Simulation summary

We ran HISS on rhombohedral BaTaN$_{2}$ [R-3m] and found that its computed E$_{gap}$ is 0.00 eV.